Calculated properties

crystal, space group, theory, E_f [eV atom⁻¹]
Cr5Sb4, "I4/m, tetragonal", r2SCAN, -0.01